DFT results

* Tl2SnTe2 (space group P-3m1): r2SCAN+rVV10 average volume per atom 34.3 A^3/atom
* Ga4AlN5 (space group I-4): r2SCANh magnetic moment per atom 0.00 μB per atom